Calculated properties

r2SCAN+D3(BJ) run on Nb2Mo2S5Se3 (P3m1), +2.4% biaxial strain in the (0001) plane (remark: doubtful) finished: D(E) averaged from about 0.4 eV below to about 0.4 eV above EF = 0.374 states/eV per atom
PBE+D3(BJ) run on W3MoTe8 (Pm), at 1.5 gigapascals finished: D(E) averaged from about 0.4 eV below to about 0.4 eV above EF = 0.313 states/eV per atom
rev-vdW-DF2 run on Ti3MoS2Se6 (P3m1), on the lattice of W3MoS2Se6 finished: D(E) averaged from about 0.4 eV below to about 0.4 eV above EF = 0.426 states/eV per atom
DFT-LDA run on In3NAsSb (P3m1), under biaxial strain of +1.6% in the (0001) plane finished: D(E) averaged from about 0.4 eV below to about 0.4 eV above EF = 0.151 states/eV per atom